Computed values

With LDA, we obtain for Pt4Zn3Au (space group Fmm2) (remark: doubtful: it includes the strain energy of another functional's geometry) an energy of mixing from PtZn and PtAu in the Pmmn structure of 1.914 meV/atom.

Calculations on Pt4ZnAu3 (space group No. 42) with LDA (remark: doubtful: it includes the strain energy of another functional's geometry) yield an energy of mixing from PtZn and PtAu in the Pmmn structure of -15.31 meV/atom.